(1-ethyl-1,4-cyclohexadiene)(ethylbenzene)ruthenium adsorbed on a full inhibitor layer of butylphosphonic acid (bound by BuPO3H2 + OH* → PC4H10O3* + H2O; 3.4 per nm²) on amorphous SiO$_2$ with 4.1 OH/nm² (surface cell area 1.45 nm²) was studied in r2SCAN+rVV10 (remark: not checked against measurements; one patch of a glass that a learned potential made; the slab has a lower form), where its molecular adsorption energy (negative if bound) equals -0.95 eV.

Within optB88-vdW//r2SCAN+rVV10, tetrakis(ethylmethylamido)hafnium adsorbed on a full inhibitor layer of ethanol (bound by EtOH → C2H5O* + ½ H2; 6.7 per nm²) on clean W(110) (surface cell area 1.48 nm²) (remark: not checked against measurements) is found to have a molecular adsorption energy (negative if bound) of -1.00 eV.

Within r2SCAN+rVV10, MoOF4 adsorbed on a full inhibitor layer of (dimethylamino)trimethylsilane (bound by SiMe3(NMe2) + H* → SiC3H9* + C2H7N; 2.7 per nm²) on amorphous Al$_2$O$_3$ with 7.2 OH/nm² (surface cell area 1.11 nm²) (remark: not checked against measurements; one patch of a glass that a learned potential made; the slab has a lower form) is found to have a molecular adsorption energy (negative if bound) of -0.81 eV.

Tricarbonyl(trimethylenemethane)ruthenium adsorbed on (2×2) oxygen-covered Ru(0001) surface (¼ ML in threefold hcp sites) (surface cell area 1.01 nm²) was studied in optB88-vdW//r2SCAN+rVV10 (remark: not checked against measurements), where its molecular adsorption energy (negative if bound) equals -2.49 eV.

Within r2SCAN+rVV10, (dimethylamino)trimethylsilane adsorbed on β-Si3N4(0001) with 6.0 Si-H and 6.0 NH per nm² (1.50 nm² cell) (remark: not checked against measurements) is found to have a molecular adsorption energy (negative if bound) of -0.56 eV.

MoO2Cl2 adsorbed on a full inhibitor layer of 1,2,4-triazole (bound by triazole → C2H2N3* + ½ H2; 5.6 per nm²) on pristine (100) surface of TiN (surface cell area 1.78 nm²) was studied in r2SCAN+rVV10 (remark: not checked against measurements), where its molecular adsorption energy (negative if bound) equals -0.99 eV.